The band of the bend of OH bonded to Ru and Si (one mode per cell) at the reacting site after the step O-H* + Ru(EtCp)(dmpd) → O-Ru(EtCp)* + Hdmpd (dmpd = 2,4-dimethylpentadienyl) on α-cristobalite SiO2(101) with a single-silanol density of 4.9 nm⁻² (supercell cross-section 1.6 nm²) was studied in r2SCAN+rVV10 (remark: not checked against measurements; the product may have lower forms), where its infrared intensity per cell for polarization perpendicular to the surface equals 7.6 km/mol.
The band of the symmetric Si-Cl stretch of Cl bonded to Si (mixed with the motion of the slab's own bonds; Si-Si stretch of Si bonded to three Cl and Si; one mode per cell) at the reacting site after the step Si-H* + SiCl4 → Si-SiCl3* + HCl on H-terminated Si(100)-(2×1) (one H per dimer atom) (supercell cross-section 1.2 nm²) was studied in r2SCAN+rVV10 (remark: not checked against measurements; this method's intensities are noisy on Si and Ge, and weak ones by twofold or more; the product may have lower forms; less sure, as it couples to atoms that were held), where its infrared intensity per cell for polarization perpendicular to the surface equals 8.2 km/mol.